Computed values

Q: What does HSE06 on r2SCAN geometries give for heavily titanium-doped In$_{2}$O$_{3}$ (Ia-3) with 6.25% indium-site substitution (1.9×10²¹ cm⁻³) (periodic array of neutral dopants, site beside 6 O, at the undoped r2SCAN lattice, site symmetry 2, no spin-orbit coupling) (remark: not checked against measurements; another form is close in energy, and other methods may prefer it; one dopant per cell can't show mixed charge states)?
A: The free-electron count per dopant is 1.